{"formula": "monoclinic LiUI4", "sg": "C2/m", "xc": "r2SCAN+rVV10", "E(VB) − E(VB−1) in the spin channel of the valence-band maximum [eV]": 0.00}
{"formula": "pyrochlore Y2Rh2O7", "xc": "r²SCAN", "electric field gradient Vzz at Y [×10²¹ V/m²]": -12.3, "ηQ(Y)": 0.00, "electric field gradient Vzz at Rh [×10²¹ V/m²]": -7.55, "ηQ(Rh)": 0.00}
{"formula": "Rb2LiAlCl6", "sg": "Fm-3m", "xc": "r2SCAN+rVV10 shifted to the HSE06 gap", "refractive index in the long-wavelength limit": 1.71, "optical permittivity ε_opt": 2.94, "refractive index at 589 nm": 1.73, "Vd": 52, "photon energy at which the direct absorption coefficient reaches 1 μm⁻¹ [eV]": 6.01, "theoretical onset energy in excess of the band gap Eg [eV]": 0.51}
{"formula": "cubic Ru2MnAl", "sg": "Fm-3m", "xc": "r²SCAN", "E_f [eV per atom]": -0.49}
{"formula": "tetragonal RuPd3In4", "sg": "P4/mmm", "xc": "r²SCAN", "PDOS(EF) of ruthenium 4d orbitals per eV per atom of Ru": 0.56, "PDOS(EF) of palladium 4d orbitals per eV per atom of Pd": 0.19, "PDOS(EF) of indium 5s orbitals per eV per atom of In": 0.043, "PDOS(EF) of indium 5p orbitals per eV per atom of In": 0.23}
{"formula": "tetragonal La2Ni4GaSn3", "sg": "P-4m2", "xc": "r²SCAN", "D_calc [g/cc]": 7.93}
{"formula": "monoclinic RhAuSb4", "sg": "P21/c", "xc": "r²SCAN", "4d-projected electron count per Rh site in the occupied bands": 8.4, "centroid of the occupied Rh 4d PDOS (EF = 0) [eV]": -2.74, "5d-projected electron count per Au site in the occupied bands": 9.5, "centroid of the occupied Au 5d PDOS (EF = 0) [eV]": -5.38, "5s-projected electron count per Sb site in the occupied bands": 1.7, "centroid of the occupied Sb 5s PDOS (EF = 0) [eV]": -9.31}
{"formula": "orthorhombic Ta2Ru5As", "sg": "Pbam", "xc": "r²SCAN", "L*": 79, "a*": 1, "colour coordinate b*": -3, "chroma C*": 3}
{"formula": "hexagonal Hf3RhPd2Al3", "sg": "P-62m", "xc": "r²SCAN", "unscreened Drude plasma frequency ħω_p [eV]": 3.23, "minimum unscreened ħω_p over polarizations [eV]": 1.73, "energy of the lowest-lying plasmon [eV]": 16.79, "total solar absorptance of an opaque surface [%]": 46, "VLT (10 nm film) [%]": 18, "hyperbolic window width [eV]": 0.21}
{"formula": "monoclinic La4BiPSe2", "sg": "P2/m", "xc": "r2SCAN+rVV10", "free-carrier plasma frequency [eV]": 3.40, "√⟨v_F²⟩ [×10⁵ m/s]": 5.48, "bulk resistivity × electron mean free path [×10⁻¹⁶ Ω m²]": 24.3, "smallest principal plasma frequency [eV]": 3.14, "maximum Drude plasma frequency [eV]": 3.66, "resistivity scaling figure of merit ρλ for the best axis [×10⁻¹⁶ Ω m²]": 21.6}
{"formula": "Rb3LaCe2Te6", "sg": "C2/m", "xc": "r2SCAN+rVV10", "4f-projected electron count per Ce site in the occupied bands": 1.2, "occupied Ce 4f band centre relative to the VBM [eV]": -0.15, "5s-projected electron count per Te site in the occupied bands": 1.7, "occupied Te 5s band centre relative to the VBM [eV]": -10.33, "5p-projected electron count per Te site in the occupied bands": 4.8, "occupied Te 5p band centre relative to the VBM [eV]": -1.97}
{"formula": "trigonal IrVI6", "sg": "P-31m", "xc": "r2SCAN+U+rVV10", "ΔE_hull [meV atom⁻¹]": 34, "D_calc [g/cc]": 6.04, "heat of formation with spin-orbit effects included [eV per atom]": -0.337}
{"formula": "tetragonal HoNiSb2", "sg": "P4/nmm", "xc": "r²SCAN", "electric field gradient Vzz at Ni [×10²¹ V/m²]": 1.17, "ηQ(Ni)": 0.00, "unsigned quadrupole coupling constant (QCC) of Ni [MHz]": 4.58, "highest NQR transition frequency for Ni [MHz]": 2.29}
{"formula": "Ni4Rh3Ir", "sg": "C2/m", "xc": "r²SCAN", "remark": "metallic, and in good metals electrons carry most of the heat", "ratio of bulk to shear moduli (K/G)": 2.15, "vl [km/s]": 5.57, "shear wave velocity [km/s]": 2.99, "Debye velocity [km/s]": 3.34, "Debye temperature θD [K]": 428, "theoretical minimum κL [W/(m·K)]": 1.2}
{"formula": "Y2C", "sg": "P-3m1", "xc": "r2SCAN+rVV10", "wavelength of the dip in reflectivity [nm]": 400, "reflectance at the local minimum of the reflection spectrum [%]": 27}
{"formula": "orthorhombic ZrNiSi", "sg": "Pnma", "xc": "r²SCAN", "PDOS(EF) of zirconium 4d orbitals per eV per atom of Zr": 0.22, "PDOS(EF) of nickel 3d orbitals per eV per atom of Ni": 0.18, "PDOS(EF) of silicon 3p orbitals per eV per atom of Si": 0.057}
{"formula": "rhombohedral MgIn2TiO6", "sg": "R3", "xc": "r²SCAN", "mn* parallel to the (001) plane [mₑ]": 0.41, "electron m* (∥ c) [mₑ]": 0.84}
{"formula": "C8H8O", "sg": "P21/c", "xc": "r2SCAN+rVV10", "average net Bader charge per C atom [e]": 0.08, "average net Bader charge per H atom [e]": 0.07, "average net Bader charge per O atom [e]": -1.21}
{"formula": "YbSi2", "sg": "I41/amd", "xc": "r²SCAN", "C11 [GPa]": 92.3, "C12 [GPa]": 32.0, "C13 [GPa]": 65.7, "C33 [GPa]": 205, "C44 [GPa]": 46.4, "C66 [GPa]": 50.3}
{"formula": "tetragonal Sc5Co2As", "sg": "I4/mcm", "xc": "r²SCAN", "unsigned quadrupole coupling constant (QCC) of As [MHz]": 44.6, "highest NQR transition frequency for As [MHz]": 22.3}
{"formula": "cubic Er5Mg24", "sg": "I-43m", "xc": "r²SCAN", "PDOS(EF) of erbium 5d orbitals per eV per atom of Er": 1.66}
{"formula": "orthorhombic MgMn2B6", "sg": "Immm", "xc": "r²SCAN", "bulk modulus B0 [GPa]": 182}
{"formula": "(H3O)2C2O2N8", "sg": "C2/m", "xc": "r2SCAN+rVV10", "band-gap shift per unit pressure [meV/GPa]": -52.1, "theoretical dE_g/d ln V [eV]": 1.25, "theoretical direct-gap volume deformation potential aV [eV]": 1.25, "bulk modulus under hydrostatic loading [GPa]": 24.1}
{"formula": "cubic Fr2PmAgBr6", "sg": "Fm-3m", "xc": "HSE06", "remark": "4f levels left out", "theoretical energy band gap [eV]": 4.53}